{"formula": "reaction Si2H6* + F* → SiH3SiH2* + HF* on Si-terminated PtSi(011) (axes b < a < c) precovered with 5.1 F per nm²", "case": "surface cell area 1.58 nm²", "xc": "optB88-vdW//rev-vdW-DF2", "remark": "the same calculation in rev-vdW-DF2 missed its lab check on clean surfaces' barriers; it may split as it lands; the surface itself rearranges; only an estimate, as no saddle converged", "E_a relative to separately adsorbed reactants [eV]": 1.91}
{"formula": "reaction MoH2Cp2* + H* → MoH2(Cp)* + CpH* on Si-terminated tetragonal MoSi2(112) precovered with 7.3 H per nm²", "case": "surface cell area 1.65 nm²", "xc": "rev-vdW-DF2", "remark": "this method missed its lab check on clean surfaces' barriers; the surface itself rearranges; the path may rise further; only an estimate, as no saddle converged", "E_a relative to separately adsorbed reactants [eV]": 1.62}
{"formula": "reaction SiH4* + Cl* → SiH3* + HCl* on Ni-terminated δ-Ni2Si(100) (axes b < a < c) precovered with 5.7 Cl per nm²", "case": "surface cell area 1.05 nm²", "xc": "optB88-vdW//rev-vdW-DF2", "remark": "the same calculation in rev-vdW-DF2 missed its lab check on clean surfaces' barriers; the barrier may be too high, as the path starts above the reactants' lowest state", "E_a relative to separately adsorbed reactants [eV]": 1.57, "change in apparent activation energy relative to the clean surface, both measured from the gas phase [eV]": 1.09}
{"formula": "elementary step *Al(CH3) + *H → *Al + *CH4 over Pt(111)", "xc": "rev-vdW-DF2", "remark": "this method missed its lab check", "E_a relative to separately adsorbed reactants [eV]": 1.47}
{"formula": "the reaction HI* + O* → OH* + I* on Si-terminated Mo5Si3(110)", "xc": "RPBE//rev-vdW-DF2", "E_a relative to separately adsorbed reactants [eV]": 0.29}
{"formula": "reaction Ru(PhEt)* + O* → Ru* + cyclo[C(CH2CH3)CH(O)CHCHCHCH]* on Ru(10-11)", "case": "PhEt: ethylbenzene", "xc": "RPBE//rev-vdW-DF2", "remark": "the saddle is only one stage's, and another may be higher; DFT didn't follow the whole path", "E_a relative to separately adsorbed reactants [eV]": 2.90}
{"formula": "surface step Ti(CH3)Cl3* + AlCl3* → Ti(CH3)Cl2* + AlCl4* on the aluminum-terminated (110) face of Al3Ti", "xc": "r²SCAN+rVV10//rev-vdW-DF2", "remark": "the same calculation in rev-vdW-DF2 missed its lab check; further bonds break past the saddle", "E_a relative to separately adsorbed reactants [eV]": 0.92}
{"formula": "reaction CoCp2* + H* → Co(Cp)* + CpH* on Co(0001)", "xc": "r²SCAN+rVV10//rev-vdW-DF2", "remark": "the same calculation in rev-vdW-DF2 missed its lab check; its magnetic state may differ from rev-vdW-DF2's; the path may rise further; a lower path, on which other bonds change too, may exist; an H atom lies under the surface at this top, so a lower path may exist; only an estimate, as no saddle converged", "E_a relative to separately adsorbed reactants [eV]": 1.47}
{"formula": "reaction Ir(EtCp)(cod)* + H* → Ir(cod)* + EtCpH* on Ir(211)", "case": "EtCpH: 1-ethylcyclopentadiene, cod: 1,5-cyclooctadiene", "xc": "rev-vdW-DF2", "remark": "this method missed its lab check; an adsorbate's ring lies on the surface, and has nearly left its metal; the saddle is only one stage's, and another may be higher; the barrier may be far too high, as the path may not begin at the reactant's lowest pose; DFT didn't follow the whole path", "E_a relative to separately adsorbed reactants [eV]": 1.46}
{"formula": "NH3* + O* → NH2* + OH* at the Si-terminated (021) facet of ZrSi2, Miller indices referred to axes c < a < b", "xc": "rev-vdW-DF2", "remark": "this method missed its lab check", "E_a relative to separately adsorbed reactants [eV]": 0.58}
{"formula": "reaction Rh(C2H4)2(Cp)* + O* → Rh(cyclo[CCHCHCHCH])(C2H4)2* + OH* on Rh(211) precovered with 7.9 O per nm²", "case": "surface cell area 1.78 nm²", "xc": "RPBE//rev-vdW-DF2", "remark": "the layer rearranges into a higher form than its reference, and a lower one may exist; an adsorbate's ring lies on the surface, and has nearly left its metal; an adsorbed state may be short-lived", "E_a relative to separately adsorbed reactants [eV]": 1.40}
{"formula": "reaction Ti(N(CH3)2)2Cl2* + H* → Ti(N(CH3)2)2Cl* + HCl* on Al-terminated γ-TiAl(110) precovered with 6.6 H per nm²", "case": "surface cell area 1.37 nm²", "xc": "rev-vdW-DF2", "remark": "this method missed its lab check on clean surfaces' barriers; the layer rearranges into a lower form than its reference; the layer has a lower arrangement that the search missed; only an estimate, as no saddle converged", "E_a relative to separately adsorbed reactants [eV]": 2.05}
{"formula": "reaction ScI3* + SiCl3* → ScI2* + SiCl3I* on Sc/Si-terminated ScSi(010) (axes c < a < b)", "xc": "r²SCAN+rVV10//rev-vdW-DF2", "remark": "the same calculation in rev-vdW-DF2 missed its lab check; close to its periodic image, so may depend on the cell's size; only an estimate, as no saddle converged; a reactant or product has no intact minimum; further bonds break past the saddle", "E_a relative to separately adsorbed reactants [eV]": 0.75}
{"formula": "reaction SiI* + H* → HI* + Si* on Si/Ti-terminated Ti5Si3(0001)", "xc": "RPBE//rev-vdW-DF2", "remark": "the program warned about an electronic state; a much lower path may exist; the path's real top is probably higher; only an estimate, as no saddle converged", "E_a relative to separately adsorbed reactants [eV]": 2.50}
{"formula": "reaction Cu(hfac)* + H* → Cu* + Hhfac* on Al/Cu-terminated θ-CuAl2(101)", "case": "Hhfac: hexafluoroacetylacetone (enol), hfac: hexafluoroacetylacetonate", "xc": "rev-vdW-DF2", "remark": "this method missed its lab check; the saddle is only one stage's, and another may be higher; a lower path, on which other bonds change too, may exist; the barrier may be far too high, as the path may not begin at the reactant's lowest pose; DFT didn't follow the whole path", "E_a relative to separately adsorbed reactants [eV]": 2.04}
{"formula": "the reaction MoI2* + H* → MoI* + HI* on Mo(111)", "xc": "RPBE//rev-vdW-DF2", "E_a relative to separately adsorbed reactants [eV]": 2.55}
{"formula": "reaction ZrBr* + H* → Zr* + HBr* on Al-terminated D023-ZrAl3(110)", "xc": "r²SCAN+rVV10//rev-vdW-DF2", "remark": "the same calculation in rev-vdW-DF2 missed its lab check; a lower minimum lies just before the saddle; the top lies below the separated reactants or products", "E_a relative to separately adsorbed reactants [eV]": 2.76}
{"formula": "reaction step RuF5* + Al(CH3CH(CH2)CH3)3* → RuF4* + Al(CH3CH(CH2)CH3)3F* on RuAl(110) with both Al and Ru in the terminating layer", "xc": "r²SCAN+rVV10//rev-vdW-DF2", "remark": "the same calculation in rev-vdW-DF2 missed its lab check; close to its periodic image, so may depend on the cell's size; the slab's lower magnetic state isn't used; further bonds break past the saddle", "E_a relative to separately adsorbed reactants [eV]": 0.36}
{"formula": "reaction SiH4* + F* → SiH3* + HF* on Si-terminated Mo3Si(110) precovered with 17.7 F per nm²", "case": "surface cell area 1.35 nm²", "xc": "optB88-vdW//rev-vdW-DF2", "remark": "the same calculation in rev-vdW-DF2 missed its lab check on clean surfaces' barriers; the surface itself rearranges; it may split as it lands; the layer rearranges into a higher form than its reference, and a lower one may exist; only an estimate, as no saddle converged", "E_a relative to separately adsorbed reactants [eV]": 2.72}
{"formula": "reaction Ni(Me-amd)2* + H* → Ni(Me-amd)* + HMe-amd* on Ni/Si-terminated NiSi(111) precovered with 2.6 H per nm²", "case": "1.54 nm² cell, HMe-amd: N,N'-dimethylacetamidine, Me-amd: N,N'-dimethylacetamidinate", "xc": "rev-vdW-DF2", "remark": "this method missed its lab check on clean surfaces' barriers; the layer rearranges into a higher form than its reference, and a lower one may exist", "E_a relative to separately adsorbed reactants [eV]": 1.14}
{"formula": "surface step AlI3* + NiCl2* → AlClI3* + NiCl* on the aluminum-terminated (100) face of NiAl", "xc": "optB88-vdW//rev-vdW-DF2", "remark": "the same calculation in rev-vdW-DF2 missed its lab check; close to its periodic image, so may depend on the cell's size; further bonds break past the saddle", "E_a relative to separately adsorbed reactants [eV]": 0.45}
{"formula": "reaction AlCl2* + CuI* → AlCl2I* + Cu* on Al/Cu-terminated η2-CuAl(001) (axes b < c < a)", "xc": "RPBE//rev-vdW-DF2", "remark": "the saddle is only one stage's, and another may be higher; DFT didn't follow the whole path", "E_a relative to separately adsorbed reactants [eV]": 0.33}
{"formula": "reaction Ti(N(CH3)2)2Cl2* + Si* → Ti(N(CH3)2)2Cl* + SiCl* on Si/Ti-terminated C54-TiSi2(131) (axes a < b < c)", "xc": "optB88-vdW//rev-vdW-DF2", "remark": "the same calculation in rev-vdW-DF2 missed its lab check; the saddle has no imaginary mode on a rigid slab; the barrier may be too low, as DFT didn't follow the whole path", "E_a relative to separately adsorbed reactants [eV]": 1.33}
{"formula": "elementary step Hf(NH)Br* + H* → Hf(NH)* + HBr* on Hf/N-terminated HfN(100)", "xc": "r²SCAN+rVV10//rev-vdW-DF2", "remark": "the same calculation in rev-vdW-DF2 missed its lab check; freeing the products takes more than this barrier; probably too high; only an estimate, as no saddle converged; a reactant or product has no intact minimum", "E_a relative to separately adsorbed reactants [eV]": 4.08}